Simulation summary

Calculations on a Cl atom (in ClF, which has no bond to the surface; bonded to F) of reacted ClF3 (split into ClF2 (on Hf) and F (on Hf)) on surface-hydroxylated m-HfO$_2$($\bar{1}$11) (2.3 OH_t and 2.3 OH_br per nm²) (coverage 0.76 per nm²) with PBEsol ΔSCF on r2SCAN+rVV10 geometries (remark: not checked against measurements; other products may be lower; less sure, as electrons probably drifted into a level that the hole pulls down) yield a ΔBE(Cl 2p3/2) vs. gas-phase ClF$_3$ (reference Cl bonded to 3 F) of -7.03 eV.
Calculations on an In atom (neighbours O at 2.07, 2.08, 2.14 and 2.15 Å; nearest metal In at 3.00 Å; 2.8 Å from the defect) at an O vacancy holding one H (charge 0; as H on metal; the missing O was bonded to 3 In and 1 Zn; nearest metals Zn at 1.9 Å, In at 2.2 Å, In at 2.8 Å, In at 3.4 Å and Zn at 3.8 Å) in amorphous indium gallium zinc oxide with an atomic ratio of In:Ga:Zn = 1:1:2 with HSE06 on r2SCAN geometries (remark: not checked against measurements; a learned potential made the glass; this method's Ga and In couplings were 30 to 70% too small in two measured radicals; the isotropic part lacks core polarization; this form is never the stable one in HSE06) yield a ¹¹⁵In isotropic hyperfine coupling constant of 281 MHz, a principal hyperfine parameter A$_{ii}$ of ¹¹⁵In (smallest in magnitude) of 248 MHz, a ¹¹⁵In A-tensor principal value (middle by absolute value) of 249 MHz and a ¹¹⁵In A-tensor principal value (largest by absolute value) of 345 MHz.
Calculations on an O atom (bonded to 2 Ga and 1 Zn at 1.86 to 1.97 Å) in amorphous InGaZnO4 of low density (4.75 g/cm³) (defect-free, quenched sample 1) with LAK on r2SCAN geometries (remark: such values missed their lab check; a learned potential made the glass) yield a ¹⁷O quadrupole coupling constant (C_Q) of 4.70 MHz.
With harmonic free energies on RPBE//rev-vdW-DF2, we obtain for a layer of adsorbed NO on Si-terminated HfSi(210) (lattice parameters b < c < a) (1.07 nm² cell) (remark: not checked against measurements; rough, and ignores reactions) an equilibrium coverage at 200 °C and 10 Pa NO of 5.6 per nm², an equilibrium coverage at 300 °C and 10 Pa NO of 3.7 per nm² and an equilibrium coverage at 400 °C and 10 Pa NO of 3.7 per nm².
Calculations on the reaction RuCpEt(CO)2 → Ru(C5H5)Et(CO)* + CO (RuCpEt(CO)2 = dicarbonyl(cyclopentadienyl)(ethyl)ruthenium) at a full inhibitor layer of acetic acid (bound by AcOH + NH2* → C2H3O2* + NH3; 4.3 per nm²), less one molecule per cell, on NH$_2$/NH-terminated amorphous Si$_3$N$_4$ (4.3 NH$_2$/nm², 4.3 NH/nm²) (1.16 nm² cell, gas at 10 Pa) with transition-state theory on optB88-vdW//r2SCAN+rVV10 (remark: not checked against measurements; an unconfirmed saddle; its edge-sharing tetrahedra may be unusually reactive; one patch of a glass that a learned potential made; the separated products may be too high; the slab has a lower form; with estimated vibrations) yield a log10 of the net rate per site in s⁻¹ at 150 °C, for this reaction in the absence of competing ones of -16.3, a log10 of the net rate per site in s⁻¹ at 250 °C, for this reaction in the absence of competing ones of -13.3 and a log10 of the net rate per site in s⁻¹ at 350 °C, for this reaction in the absence of competing ones of -11.2.
Calculations on a surface Mo atom (bonded to O and 10 Mo, and to Br of the adsorbate; 1.0 Å below the adsorbate-free surface's top heavy atom; one of 3 alike) beside intact adsorbed HfBr4 on O-covered Mo(110) (0.50 ML, threefold sites, 2×1) (coverage 0.89 per nm²) with r2SCAN on r2SCAN+rVV10 geometries (remark: partly dissociated, with a bond stretched by over 18%) yield an atoms-in-molecules (AIM) charge on Mo in the ground state of 0.37 e, a net Bader charge of the core-ionized molybdenum atom, core-hole charge included of -0.07 e and a spread of initial-state Mo 3d5/2 binding-energy shifts over like sites (maximum minus minimum) of 0.31 eV.
With scalar-relativistic Hartree-Fock, we obtain for a neutral N atom interacting with a neutral Cr atom in vacuum (lowest electronic state found, head-on collision, by centre-of-mass energy) (remark: not checked against measurements) an internuclear separation at closest approach for E = 3 eV of 1.393 angstrom, an internuclear separation at closest approach for E = 10 eV of 1.132 angstrom, an internuclear separation at closest approach for E = 30 eV of 0.927 angstrom, an internuclear separation at closest approach for E = 100 eV of 0.720 angstrom, an internuclear separation at closest approach for E = 300 eV of 0.543 angstrom and an internuclear separation at closest approach for E = 1000 eV of 0.3508 angstrom.
Calculations on a Zn atom (bonded to 4 O; 3.32 Å from the defect) at an O vacancy (charge 0; the missing O was bonded to 1 In and 3 Zn; nearest metals In at 1.9 Å, Zn at 2.0 Å, Zn at 2.5 Å, Zn at 2.6 Å and Zn at 3.3 Å) in indium zinc oxide (amorphous, 1 In per 2 Zn) with r²SCAN (remark: not checked against measurements; a learned potential made the glass; the structure isn't a minimum in HSE06; includes a lasting rearrangement of the glass; with the core hole its sign may differ) yield a ΔE$_B$(Zn 1s, initial state) with respect to the pristine-film Zn average of -0.12 eV and an initial-state contribution to the Zn 1s binding energy shift, referenced to the same atom with no defect present of 0.06 eV.